[MACE-MPA-0 (machine-learned potential)] SnSe2 in P6_3/mmc (remark: doubtful: it includes the strain energy of another functional's geometry): relative energy vs. the P21/c polymorph = 172.9 meV/atom
[r2SCAN+D4] C6N4 in Pm-3m (remark: doubtful: it includes the strain energy of another functional's geometry): relative energy vs. the P21/c polymorph = -296.4 meV/atom
[hybrid DFT (HSE06)] PtSe2 in Pa-3 (remark: doubtful: it includes the strain energy of another functional's geometry): relative energy vs. the P21/c polymorph = 239.1 meV/atom
[MACE-MPA-0 (machine-learned potential)] AuS in Fm-3m (remark: doubtful: it includes the strain energy of another functional's geometry): relative energy vs. the P21/c polymorph = 178.0 meV/atom
[DFT (LDA)] HfCs2O3 in Cmcm (remark: doubtful: it includes the strain energy of another functional's geometry): relative energy vs. the P21/c polymorph = -136.1 meV/atom